First-principles data

1. TlSe-type In0.5Ga0.5Te: r2SCAN+rVV10 density ρ 6.12 g/cm³, signed distance to the hull of all other phases (positive above) 79 meV/atom, atomization energy per atom 3.02 eV per atom, density of states at the Fermi energy 0.05 per eV per atom
2. RbNaPd4P4 (Pmc21): DFT-r2SCAN density ρ 5.02 g/cm³, signed distance to the hull of all other phases (positive above) 59 meV/atom, atomization energy per atom 3.70 eV per atom, density of states at the Fermi energy 0.24 per eV per atom
3. Pd3Ca2Ge (R-3m, rhombohedral): DFT-r2SCAN density ρ 6.99 g/cm³, signed distance to the hull of all other phases (positive above) -24 meV/atom, atomization energy per atom 4.20 eV per atom, density of states at the Fermi energy 0.27 per eV per atom
4. Ga16Ir7Zr6 (Fm-3m, cubic): DFT-r2SCAN density ρ 10.64 g/cm³, signed distance to the hull of all other phases (positive above) 54 meV/atom, atomization energy per atom 5.14 eV per atom, density of states at the Fermi energy 0.49 per eV per atom